r2SCAN+rVV10 predicts that the reaction Si-O + HCl → Si-Cl + H-O of one molecule with one Si-O bond in low-density amorphous SiO<sub>2</sub> (scissile bond of 1.64 Å chosen to give a low-energy product, attacked Si center 4-fold coordinated by O, departing O 2-fold by Si with a bond angle of 134°) (remark: the glass is a bond-switching model) has a zero-point contribution to the precursor-state energy (referenced to the gas-phase molecule and pristine glass) of 0.03 eV and a zero-point energy correction to the reaction energy (relative to the free gas and the empty glass) of 0.13 eV.

r2SCAN+rVV10 predicts that the reaction Se-Se + H2 → Se-H + H-Se of one molecule with one Se-Se bond in amorphous phase of GeSe<sub>2</sub> (at one 2.41 Å bond picked for a low transition state, with the attacked Se bonded to 1 Ge and 1 Se, and the leaving Se to 1 Se and 1 Ge at an angle of 96° to the bond) (remark: a learned potential made the glass) has a zero-point contribution to the precursor-state energy (referenced to the gas-phase molecule and pristine glass) of 0.07 eV and a ZPE correction to the TS energy (relative to the gas-phase molecule and the empty glass) of 0.07 eV.

r2SCAN+rVV10 predicts that the reaction Ge-S + H2 → Ge-H + H-S of one molecule with one Ge-S bond in amorphous phase of GeS<sub>2</sub> (one bond selected for low E<sub>TS</sub>, r = 2.33 Å, CN(attacked Ge) = 4 S, CN(leaving S) = 3 Ge, θ(Ge–S–Ge) = 76° and 81° relative to the bond) (remark: a learned potential made the glass) has a zero-point contribution to the precursor-state energy (referenced to the gas-phase molecule and pristine glass) of 0.04 eV and a zero-point energy correction to the reaction energy (relative to the free gas and the empty glass) of 0.16 eV.